HfTiSi2O8 [Pmmm], -3% biaxial strain in the (010) plane; PET-OMAD-S+D3(BJ) (machine-learned potential); E_strain 39.97 meV per atom; mean biaxial stress (tension positive) -23.57 GPa
SnBiInTe4, sheet, -0.75% biaxial strain in its plane; LDA; E_strain 0.836 meV per atom; mean normal membrane stress (tension positive) -0.805 N/m